* Ca₇CuPt₂O₁₂ (C2): r2SCAN electric field gradient V_zz at Cu -7.00 ×10²¹ V/m², η of the EFG at Cu 0.29, magnitude of the Cu quadrupole coupling constant 37.2 MHz, Cu NQR frequency ν_NQR (highest line) 18.9 MHz
* Cr2PSe6 (P-31m): r2SCAN+rVV10 bulk modulus K 44 GPa
* CsAgZnCl₄ (P2₁/m): r2SCAN+rVV10 volume 27 Å3/atom
* MgHfZrAg (P4mm): r2SCAN rigidity modulus 46.6 GPa, E-modulus 118 GPa, negative ratio of transverse to axial strain 0.26, ρ_calc 7.95 g cm⁻³, bulk modulus (K) 82.1 GPa, universal elastic anisotropy index 0.99
* BaTh2NpN5 (Immm): r2SCAN ΔH_f -1.6 eV atom⁻¹
* Sr₃Pt₂Sn₄ (C2/m), tin-119 Mössbauer spectra: r2SCAN site-averaged isomer shift δ_IS (CaSnO₃ or SnO₂ reference) 2.06 mm/s
* Pb₂CdTeO₆ (C2/c): r2SCAN volume 14 Å3/atom
* LaCeAsO₂ (I4mm): r2SCAN shifted to the HSE06 gap calculated E_onset − E_g 0.02 eV, direct optical absorption onset E_onset at 10 μm⁻¹ 0.74 eV, direct optical absorption coefficient α at λ = 589 nm 44 per μm, ideal solar cell efficiency for a 0.5 μm thick absorber with direct absorption only 16.2 %
* SnSb₆Te₁₀ (R-3m): r2SCAN+rVV10 per-atom electron population of the occupied Te(5s) states 1.9, DOS-weighted average of E − E_VBM over occupied Te 5s states -11.46 eV, per-atom electron population of the occupied Te(5p) states 4.3, DOS-weighted average of E − E_VBM over occupied Te 5p states -2.96 eV
* Ag2Mg3(AsO4)3 (C2/c): r2SCAN avg. Bader vol. (Ag) 19.7 Å3, avg. Bader vol. (Mg) 4.8 Å3, avg. Bader vol. (As) 7.3 Å3, avg. Bader vol. (O) 14.4 Å3
* Er4Rh7Sb6 (Im-3m): r2SCAN avg. Bader vol. (Er) 15.1 Å3, avg. Bader vol. (Rh) 19.3 Å3, avg. Bader vol. (Sb) 22.2 Å3
* Sr2ZnPtO6 (C2/m): r2SCAN volume 12 Å3/atom
* La₆AlSe₅ (C2/m): r2SCAN+rVV10 calculated energy band gap 0.0 eV
* Zn₂NpI₈ (C2/m): r2SCAN+rVV10 volume 40 Å3/atom
* Ba2CrO4 (P21/c): r2SCAN+U ΔH_f -2.8 eV atom⁻¹
* BaPuCl₄ (C2/c): r2SCAN+U electric field gradient V_zz at Ba 6.48 ×10²¹ V/m², η of the EFG at Ba 0.18, magnitude of the Ba quadrupole coupling constant 37.0 MHz, Ba NQR frequency ν_NQR (highest line) 18.6 MHz
* BaSr2F7 (C2/m): r2SCAN stiffness coefficient c44 7.4 GPa, stiffness coefficient c55 31.2 GPa, stiffness coefficient c66 26.7 GPa, stiffness coefficient c15 -5.2 GPa, stiffness coefficient c25 -2.6 GPa, stiffness coefficient c35 2.4 GPa
* Ba₃InBi₃ (Cmce): r2SCAN+rVV10 electron effective mass for density of states calculations 0.42 m₀, effective density of states for electrons at T = 300 K 6.8e+18 per cm³, energy of the next conduction band above the lowest one 0.35 eV, effective hole mass 0.41 m₀, hole density-of-states effective mass 0.50 m₀, valence band effective density of states N_v at 300 K 8.9e+18 per cm³
* C₈H₁₀N₄O₅ (P-1): r2SCAN+rVV10 shifted to the HSE06 gap direct optical absorption onset E_onset at 1 μm⁻¹ 4.24 eV, calculated E_onset − E_g 0.09 eV, direct optical absorption onset E_onset at 10 μm⁻¹ 4.81 eV, direct optical absorption coefficient α at λ = 589 nm 0.00 per μm, ideal solar cell efficiency for a 0.5 μm thick absorber with direct absorption only 0.0 %
* RbTl₃(SeO₄)₂ (P-3m1): HSE06 calculated energy band gap 4.5 eV
* La3YGa4 (P4/mmm): r2SCAN reflectivity for light of wavelength 450 nm 63 %, reflectivity for light of wavelength 550 nm 63 %, reflectivity for light of wavelength 633 nm 62 %, reflectivity for light of wavelength 650 nm 63 %
* C₁₃H₁₂F₃IN₂ (P-1): r2SCAN+rVV10 m_h* at 12° from [01−1] 10 m₀, hole effective mass m_h* at 14° from [100] 21 m₀
* Ag₂CuSnTe₄ (I-42m): r2SCAN+rVV10 volume 30 Å3/atom
* Ce₅Ru₁₉P₁₂ (P-62m): r2SCAN per-atom electron population of the occupied Ce(5d) states 2.5, centroid of the occupied Ce 5d PDOS (E_F = 0) -2.90 eV, per-atom electron population of the occupied Ce(4f) states 1.0, centroid of the occupied Ce 4f PDOS (E_F = 0) -0.92 eV, per-atom electron population of the occupied Ru(4d) states 7.4, centroid of the occupied Ru 4d PDOS (E_F = 0) -2.69 eV